DFT results

two-atom system of uncharged Y and Sb in free space, lowest electronic state found, head-on collision, by centre-of-mass energy by scalar-relativistic CCSD(T) (remark: not checked against measurements) -> distance of closest approach (at 1 eV) 2.130 Å, distance of closest approach (at 3 eV) 2.033 Å, distance of closest approach (at 10 eV) 1.821 Å, distance of closest approach (at 100 eV) 1.232 Å, distance of closest approach (at 300 eV) 0.951 Å, distance of closest approach (at 1000 eV) 0.700 Å
two-atom system of uncharged Ca and Rh in free space, lowest electronic state found, head-on collision, by centre-of-mass energy by scalar-relativistic Hartree-Fock (remark: not checked against measurements) -> distance of closest approach (at 3 eV) 1.897 Å, distance of closest approach (at 10 eV) 1.543 Å, distance of closest approach (at 30 eV) 1.294 Å, distance of closest approach (at 100 eV) 1.029 Å, distance of closest approach (at 300 eV) 0.807 Å, distance of closest approach (at 1000 eV) 0.583 Å
isolated neutral Cu–Cu atom pair, lowest electronic state found, head-on collision, by centre-of-mass energy by scalar-relativistic PBE0 (remark: not checked against measurements) -> distance of closest approach (at 1 eV) 1.694 Å, distance of closest approach (at 3 eV) 1.600 Å, distance of closest approach (at 10 eV) 1.425 Å, distance of closest approach (at 30 eV) 1.220 Å, distance of closest approach (at 100 eV) 0.975 Å, distance of closest approach (at 300 eV) 0.760 Å
an isolated pair of neutral O and Os atoms, lowest electronic state found, head-on collision, by centre-of-mass energy by scalar-relativistic PBE0 (remark: not checked against measurements; lacks spin-orbit coupling, which matters here) -> distance of closest approach (at 1 eV) 1.300 Å, distance of closest approach (at 3 eV) 1.266 Å, distance of closest approach (at 10 eV) 1.183 Å, distance of closest approach (at 30 eV) 1.052 Å, distance of closest approach (at 100 eV) 0.863 Å
an isolated pair of neutral Ni and Au atoms, lowest electronic state found, head-on collision, by centre-of-mass energy by scalar-relativistic ωB97M-V (remark: not checked against measurements) -> distance of closest approach (at 1000 eV) 0.657 Å, distance of closest approach (at 3000 eV) 0.4829 Å
an isolated pair of neutral K and Se atoms, lowest electronic state found, head-on collision, by centre-of-mass energy by scalar-relativistic r2SCAN (remark: not checked against measurements) -> distance of closest approach (at 1000 eV) 0.532 Å, distance of closest approach (at 3000 eV) 0.3602 Å
two-atom system of uncharged Nb and Bi in free space, lowest electronic state found, head-on collision, by centre-of-mass energy by scalar-relativistic LDA (remark: not checked against measurements; lacks spin-orbit coupling, which matters here) -> distance of closest approach (at 1 eV) 2.009 Å, distance of closest approach (at 3 eV) 1.937 Å, distance of closest approach (at 10 eV) 1.779 Å, distance of closest approach (at 30 eV) 1.558 Å, distance of closest approach (at 100 eV) 1.264 Å
two-atom system of uncharged Zn and Rh in free space, lowest electronic state found, head-on collision, by centre-of-mass energy by scalar-relativistic MP2 (remark: not checked against measurements) -> distance of closest approach (at 1000 eV) 0.612 Å
two-atom system of uncharged Co and Ta in free space, lowest electronic state found, head-on collision, by centre-of-mass energy by scalar-relativistic CCSD(T) (remark: not checked against measurements) -> distance of closest approach (at 300 eV) 0.841 Å
two-atom system of uncharged Y and Te in free space, lowest electronic state found, head-on collision, by centre-of-mass energy by scalar-relativistic LDA (remark: not checked against measurements) -> distance of closest approach (at 1000 eV) 0.700 Å, distance of closest approach (at 3000 eV) 0.4947 Å
an isolated pair of neutral H and Cl atoms, lowest electronic state found, head-on collision, by centre-of-mass energy by scalar-relativistic LDA (remark: not checked against measurements) -> distance of closest approach (at 1000 eV) 0.1215 Å, distance of closest approach (at 3000 eV) 0.0567 Å
two-atom system of uncharged He and Si in free space, lowest electronic state found, head-on collision, by centre-of-mass energy by scalar-relativistic Hartree-Fock (remark: not checked against measurements) -> distance of closest approach (at 1000 eV) 0.1649 Å, distance of closest approach (at 3000 eV) 0.0823 Å
two-atom system of uncharged Ar and Sc in free space, lowest electronic state found, head-on collision, by centre-of-mass energy by scalar-relativistic r2SCAN (remark: not checked against measurements) -> distance of closest approach (at 1 eV) 2.235 Å, distance of closest approach (at 3 eV) 1.924 Å, distance of closest approach (at 10 eV) 1.607 Å, distance of closest approach (at 30 eV) 1.302 Å, distance of closest approach (at 100 eV) 0.963 Å, distance of closest approach (at 300 eV) 0.720 Å
two-atom system of uncharged Tc and Bi in free space, lowest electronic state found, head-on collision, by centre-of-mass energy by scalar-relativistic Hartree-Fock (remark: not checked against measurements; lacks spin-orbit coupling, which matters here) -> distance of closest approach (at 3 eV) 2.180 Å, distance of closest approach (at 10 eV) 1.895 Å, distance of closest approach (at 30 eV) 1.608 Å, distance of closest approach (at 100 eV) 1.290 Å
an isolated pair of neutral S and Ge atoms, lowest electronic state found, head-on collision, by centre-of-mass energy by scalar-relativistic r2SCAN (remark: not checked against measurements) -> distance of closest approach (at 1000 eV) 0.502 Å, distance of closest approach (at 3000 eV) 0.3318 Å
isolated neutral Ir–Ir atom pair, lowest electronic state found, head-on collision, by centre-of-mass energy by scalar-relativistic Hartree-Fock (remark: not checked against measurements; lacks spin-orbit coupling, which matters here) -> distance of closest approach (at 1 eV) 2.076 Å, distance of closest approach (at 3 eV) 1.942 Å, distance of closest approach (at 10 eV) 1.727 Å, distance of closest approach (at 30 eV) 1.481 Å, distance of closest approach (at 100 eV) 1.231 Å, distance of closest approach (at 300 eV) 1.007 Å
two-atom system of uncharged Br and Ta in free space, lowest electronic state found, head-on collision, by centre-of-mass energy by scalar-relativistic r2SCAN (remark: not checked against measurements) -> distance of closest approach (at 300 eV) 0.915 Å, distance of closest approach (at 1000 eV) 0.677 Å, distance of closest approach (at 3000 eV) 0.501 Å
two-atom system of uncharged Ar and La in free space, lowest electronic state found, head-on collision, by centre-of-mass energy by scalar-relativistic r2SCAN (remark: not checked against measurements; r2SCAN's free La atom has a configuration that isn't the lowest in CCSD(T)) -> distance of closest approach (at 1 eV) 2.467 Å, distance of closest approach (at 3 eV) 2.177 Å, distance of closest approach (at 10 eV) 1.822 Å, distance of closest approach (at 30 eV) 1.495 Å, distance of closest approach (at 100 eV) 1.154 Å
an isolated pair of neutral Xe and Hf atoms, lowest electronic state found, head-on collision, by centre-of-mass energy by scalar-relativistic r2SCAN (remark: not checked against measurements) -> distance of closest approach (at 300 eV) 1.006 Å, distance of closest approach (at 1000 eV) 0.747 Å, distance of closest approach (at 3000 eV) 0.551 Å
an isolated pair of neutral Na and Cu atoms, lowest electronic state found, head-on collision, by centre-of-mass energy by scalar-relativistic MP2 (remark: not checked against measurements; less sure, as one determinant describes the pair poorly) -> distance of closest approach (at 30 eV) 1.103 Å
an isolated pair of neutral H and B atoms, lowest electronic state found, head-on collision, by centre-of-mass energy by scalar-relativistic LDA (remark: not checked against measurements) -> distance of closest approach (at 1 eV) 0.781 Å, distance of closest approach (at 3 eV) 0.728 Å, distance of closest approach (at 10 eV) 0.611 Å, distance of closest approach (at 30 eV) 0.4547 Å, distance of closest approach (at 100 eV) 0.2663 Å, distance of closest approach (at 300 eV) 0.1335 Å
two-atom system of uncharged Al and Cl in free space, lowest electronic state found, head-on collision, by centre-of-mass energy by scalar-relativistic r2SCAN (remark: not checked against measurements) -> distance of closest approach (at 1 eV) 1.547 Å, distance of closest approach (at 3 eV) 1.494 Å, distance of closest approach (at 10 eV) 1.367 Å, distance of closest approach (at 30 eV) 1.174 Å, distance of closest approach (at 100 eV) 0.876 Å, distance of closest approach (at 300 eV) 0.623 Å
two-atom system of uncharged Si and Ba in free space, lowest electronic state found, head-on collision, by centre-of-mass energy by scalar-relativistic Hartree-Fock (remark: not checked against measurements) -> distance of closest approach (at 1000 eV) 0.568 Å, distance of closest approach (at 3000 eV) 0.3802 Å
an isolated pair of neutral F and Nb atoms, lowest electronic state found, head-on collision, by centre-of-mass energy by scalar-relativistic LDA (remark: not checked against measurements) -> distance of closest approach (at 1000 eV) 0.4508 Å, distance of closest approach (at 3000 eV) 0.2952 Å
two-atom system of uncharged Ru and Tl in free space, lowest electronic state found, head-on collision, by centre-of-mass energy by scalar-relativistic MP2 (remark: not checked against measurements; lacks spin-orbit coupling, which matters here; less sure, as one determinant describes the pair poorly) -> distance of closest approach (at 30 eV) 1.523 Å
two-atom system of uncharged Ar and Fe in free space, lowest electronic state found, head-on collision, by centre-of-mass energy by scalar-relativistic ωB97M-V (remark: not checked against measurements) -> distance of closest approach (at 1000 eV) 0.4837 Å, distance of closest approach (at 3000 eV) 0.3242 Å
an isolated pair of neutral Mg and Te atoms, lowest electronic state found, head-on collision, by centre-of-mass energy by scalar-relativistic r2SCAN (remark: not checked against measurements) -> distance of closest approach (at 1 eV) 1.934 Å, distance of closest approach (at 3 eV) 1.821 Å, distance of closest approach (at 10 eV) 1.596 Å, distance of closest approach (at 30 eV) 1.316 Å, distance of closest approach (at 100 eV) 1.013 Å, distance of closest approach (at 300 eV) 0.778 Å
two-atom system of uncharged Zr and Pt in free space, lowest electronic state found, head-on collision, by centre-of-mass energy by scalar-relativistic PBE0 (remark: not checked against measurements) -> distance of closest approach (at 300 eV) 0.953 Å, distance of closest approach (at 1000 eV) 0.720 Å, distance of closest approach (at 3000 eV) 0.527 Å
two-atom system of uncharged Mg and Co in free space, lowest electronic state found, head-on collision, by centre-of-mass energy by scalar-relativistic r2SCAN (remark: not checked against measurements; r2SCAN's free Co atom has a configuration that isn't the lowest in CCSD(T)) -> distance of closest approach (at 1 eV) 1.830 Å, distance of closest approach (at 3 eV) 1.661 Å, distance of closest approach (at 10 eV) 1.379 Å, distance of closest approach (at 30 eV) 1.118 Å, distance of closest approach (at 100 eV) 0.869 Å
two-atom system of uncharged Co and Ir in free space, lowest electronic state found, head-on collision, by centre-of-mass energy by scalar-relativistic MP2 (remark: not checked against measurements; lacks spin-orbit coupling, which matters here; less sure, as one determinant describes the pair poorly; far from CCSD(T), as second order isn't enough) -> distance of closest approach (at 1 eV) 1.642 Å, distance of closest approach (at 3 eV) 1.583 Å, distance of closest approach (at 10 eV) 1.447 Å
two-atom system of uncharged Li and N in free space, lowest electronic state found, head-on collision, by centre-of-mass energy by scalar-relativistic LDA (remark: not checked against measurements) -> distance of closest approach (at 1000 eV) 0.1456 Å, distance of closest approach (at 3000 eV) 0.0683 Å
isolated neutral Ar–Ar atom pair, lowest electronic state found, head-on collision, by centre-of-mass energy by scalar-relativistic LDA (remark: the same calculation in r2SCAN missed its lab check on noble gases' repulsion below 80 eV) -> distance of closest approach (at 1000 eV) 0.4543 Å, distance of closest approach (at 3000 eV) 0.2929 Å